Simulation summary

ensemble Monte Carlo (on r2SCAN's valleys corrected by HSE06) gives ordered Ge0.75Si0.25S2 [P-4m2, #115] a (v_peak − v_d(2E_peak))/v_peak for electrons of 13 %, a peak electron drift velocity of 1.26 10⁷ cm/s, an E-field to attain 90% of max. electron velocity of 70 kV/cm, a longitudinal electron mobility (∥ E, Monte Carlo) of 270 cm²/(V s), an average electron energy at 100 kV/cm of 0.140 eV and an average electron velocity over the first 50 nm at 100 kV/cm of 1.28 10⁷ cm/s. r2SCAN+rVV10 gives the (0001) facet of Mg3Nb6O11 [P-3m1, #164] a work function of 3.3 eV. r2SCAN+D4 gives the (0001) facet of PtTe2 [P-3m1, #164] a surface energy per unit area of 0.2 J/m^2. r2SCAN predicts that Rh4BeSi2 [Pnma] has a ρ_calc of 8.83 g cm⁻³, a ΔE vs. competing phases of 63 meV/atom, an E_coh of 5.80 eV atom⁻¹ and a density of states at the Fermi level of 0.31 per eV per atom. r2SCAN predicts that Al3SrZn [I4mm, #107] (spin-orbit: if heavy) has a r2SCAN square-wire resistivity ρ (w = 8 nm, T = 300 K, any SOC correction included) of 30.8 uOhm cm. the Bethe-Salpeter equation (on r2SCAN's bands) predicts that CoGa3Na4O8 [R-3m, #166] has an E_b^BSE (lowest singlet exciton) of 2.740 eV and an E(S_1) − E(T_1) of 732.4 meV. Boltzmann transport at a constant relaxation time (r2SCAN's bands fitted to HSE06's, with spin-orbit coupling) predicts that TlBiS4 [Ibca] (temperature: 900, bands: hse06, doping: 19) has a thermopower at 900 K for 10¹⁹ cm⁻³ hole doping within the constant scattering time approximation of 265 μV K⁻¹, a hole conductivity effective mass at 900 K and a carrier concentration of 10¹⁹ cm⁻³ of 0.28 mₑ, a complexity factor at 900 K under 10¹⁹ cm⁻³ hole doping of 1.0, a peak thermoelectric power factor (PF) for holes at 900 K with a constant relaxation time of 10 fs of 28.6 μW/(cm K²), a doping-optimized p-type power factor along the most favorable axis at 900 K for a 10 fs scattering time of 47.6 μW/(cm K²) and a thermoelectric power factor (PF) anisotropy ratio, best/worst axis, with hole doping optimised for the best axis (T = 900 K) of 12.2. r2SCAN predicts that Re3TiW6 [P4/nmm, #129] has an energy width of the hyperbolic regime of 0.00 eV, a C*_ab of 3, a L* of 77, an a* of 0.00, a b* component in CIE L*a*b* color space of -3 and a minimum plasma frequency over polarization directions of 3.33 eV. r2SCAN predicts that CaTiO3 [Pna21] (remark: without LO-TO splitting) has a maximum zone-center phonon frequency (no LO-TO splitting) of 831 1/cm. r2SCAN predicts that the (211) facet of B16Dy3Ni4Pa [I-4m2, #119] (non-spin-polarized) has a surface energy per unit area of 2.4 J/m^2. r2SCAN+U+rVV10, with HSE06's ε∞ gives MoO5V [P4/n, #85] a width of the negative-permittivity region between 770 and 1250 cm⁻¹ of 75 1/cm. PBE0 gives Cl2Mg [Fd-3m, #227] (remark: without LO-TO splitting) a maximum zone-center phonon frequency (no LO-TO splitting) of 355 1/cm. r2SCAN predicts that the (010) facet of C4LaSr [Imma, #74] has a work function of 2.2 eV. r2SCAN gives B4HfRe [Pbam, #55] a magnetic moment per atom of 0.0 μB/atom. r2SCAN predicts that ordered Ge0.125Si0.875O2 [P3121, #152] has a ρ_calc of 2.86 g cm⁻³, a ΔE vs. competing phases of 13 meV/atom and an E_coh of 6.28 eV atom⁻¹. r2SCAN gives LiSc2MgZn2Ga4Al14 [P4mm] a magnetic moment per atom of 0.0 μB/atom. r2SCAN predicts that Al5Nb2Zn [P4/mmm, #123] has a ρ_calc of 5.09 g cm⁻³, a ΔE vs. competing phases of 39 meV/atom, an E_coh of 4.44 eV atom⁻¹ and a density of states at the Fermi level of 0.32 per eV per atom. r2SCAN+rVV10 predicts that the (110) facet of K2S3Sn2 [I213, #199] has a surface energy per unit area of 0.3 J/m^2. r2SCAN gives AsBe4Si [Cmmm, #65] an atomic volume of 15 Å^3/atom. r2SCAN gives the (111) facet of Cu3Ge [Fm-3m, #225] a surface energy per unit area of 0.9 J/m^2. r2SCAN+rVV10 gives the (015) facet of Cs2IIn2Sb2 [Immm, #71] a surface energy per unit area of 0.3 J/m^2. r2SCAN predicts that the (11-1) facet of ordered CuIn0.5Al0.5Se1.5S0.5 [P1, #1] has a surface energy per unit area of 0.5 J/m^2. r2SCAN+rVV10 predicts that the (101) surface of Hg2GeSe4 [Fddd] has an ionisation energy of 5.6 eV. isotropic Eliashberg theory in r2SCAN predicts that Ho4Sb3 [I4/mmm, #139] has a T_c (iso. Eliashberg, r2SCAN) of 0.2 K.